{"compound": "orthorhombic CdS2Zn", "space_group": "Pna21, no. 33", "system": "H_i center", "method": "DD-RSH-CAM", "(+/-) charge transition level above the VBM [eV]": 2.61, "(+/-) charge transition level below the CBM [eV]": 0.72}
{"compound": "orthorhombic CdMgTe2", "space_group": "Pmn21, no. 31", "system": "V_Te center, under growth conditions most conducive to the defect, on the 2a site at (0, 0.41, 0.88)", "method": "r²SCAN+rVV10 with HSE06 band edges", "remark": "further charges may be stable", "defect formation energy E^f for a mid-gap Fermi level [eV]": 1.95}